formula & space group & system & theory & remark & result \\
\hline
InAl3As4 & P-43m & Au on Al's site, an ordered alloy, with the pure elements as reservoirs & HSE06 hybrid DFT & not checked against measurements & defect formation energy E^f for a mid-gap Fermi level 2.53 eV; equilibrium charge state for a mid-gap Fermi level -1 e; defect formation energy of the -1 charge state for E_F at the valence band edge 3.60 eV; defect formation energy of the -2 charge state for E_F at the valence band edge 4.75 eV \\
Bi1 Sb1 Te3 & P2/m & manganese substituting for bismuth, ordered alloy, chemical potentials referenced to the elemental phases & r²SCAN+rVV10 with HSE06 band edges & an unsure finite-size correction; not checked against measurements & defect formation energy E^f for a mid-gap Fermi level -0.56 eV; equilibrium charge state for a mid-gap Fermi level -1 e \\
Ge4Se3S & P-1 & Pd on Ge's site, an ordered alloy, on the 2i site with 1 S + 2 Se neighbours at a mean 2.53 Å, with the pure elements as reservoirs & HSE06 hybrid DFT & a hybrid suits this metal reservoir poorly; not checked against measurements & defect formation energy E^f for a mid-gap Fermi level 0.18 eV; equilibrium charge state for a mid-gap Fermi level -1 e; defect formation energy of the 0 charge state for E_F at the valence band edge 0.35 eV; defect formation energy of the -1 charge state for E_F at the valence band edge 0.92 eV; defect formation energy of the -2 charge state for E_F at the valence band edge 1.76 eV \\